Calculated properties

Within SevenNet-l3i5 (machine-learned potential), MgZn5O6 in Cm, no. 8 ((001)-plane biaxial strain: -0.8%) is found to have an energy relative to the unstrained cell of 0.819 meV/atom and a mean in-plane stress, positive in tension of -1.328 GPa. Within DFT (PBEsol), PtCu6 in R-3m, no. 166 ((0001)-plane biaxial strain: -3%) is found to have a volume of 11.7 Å³/atom. Within DFT (r2SCAN), a sheet of WMoO6 (-1% biaxial strain in its plane) is found to have a mean electron mass of 0.47 m_e. Mg4CePtAg2 in R-3m, no. 166 was studied in PET-OMat-S (machine-learned potential), where its shear modulus (Hill average) equals 15.33 GPa, its Young's modulus (Hill average) equals 43.58 GPa, its elastic constant C11 equals 129.3 GPa, its elastic constant C12 equals 94.60 GPa, its elastic constant C13 equals 74.01 GPa and its elastic constant C33 equals 103.7 GPa. Sc3RhCo2Sn3 in P-62m, no. 189 was studied in DFT (PBE), where its net moment equals 0.07 μB/atom. Within PBE+U, GdTi3F15 in R3m, no. 160 is found to have an energy of formation of -3.81 eV/atom. Within HSEsol, Hg2PbSnS4 in Cmmm, no. 65 is found to have a computed band gap of 0.00 eV. Within DFT (PBE), cubic strontium titanium oxide ((110) in-plane biaxial strain of -3.6%, no out-of-plane cell relaxation) is found to have an energy relative to the unstrained cell of 46.23 meV/atom and a mean in-plane stress, positive in tension of -17.92 GPa. Within DFT (PBEsol), InGaAl2O6 in R3 is found to have a lattice constant a of 5.008 Å, a lattice constant c of 13.56 Å, a density of 5.657 g/cm³, a mean distance to the nearest neighbour of 1.913 Å, a shortest distance from O to its first shell of neighbours of 1.868 Å and a longest distance from O to its first shell of neighbours of 2.132 Å. Within DFT-LDA, wurtzite AlAs in P63mc is found to have a static permittivity of 11.4. In the lab, AlAs (zincblende, F-43m) shows a static permittivity of 10 (low frequency). Within DFT (PBEsol), GaAlNAs in P3m1 (-2% biaxial strain in the (0001) plane) is found to have a volume of 15.6 Å³/atom. A sheet of CoIrCl6 (+2.25% biaxial strain in its plane) was studied in DFT-LDA, where its electron affinity equals 5.40 eV. Within hybrid DFT (HSE06), BaCaTi2O6 in P4mm is found to have a computed band gap of 3.54 eV. Within DFT (r2SCAN), NbW2 in I4/mmm, no. 139 is found to have a density of states within about 0.2 eV of the Fermi level of 0.378 states/eV per atom and a mean Fermi velocity of 8.393 10⁵ m/s. TlGaO2 in P4mm, no. 99 was studied in rev-vdW-DF2, where its lattice constant a equals 3.772 Å, its lattice constant c equals 5.129 Å, its density equals 6.966 g/cm³ and its mean distance to the nearest neighbour equals 2.068 Å. Within DFT (PBEsol), ZrHfN2 in P4/mmm, no. 123 is found to have a density of states within about 0.2 eV of the Fermi level of 0.307 states/eV per atom, a mean Fermi velocity of 10.13 10⁵ m/s, a shear modulus (Hill average) of 165.9 GPa, a Young's modulus (Hill average) of 415.7 GPa, an elastic constant C11 of 493.0 GPa and an elastic constant C12 of 229.7 GPa.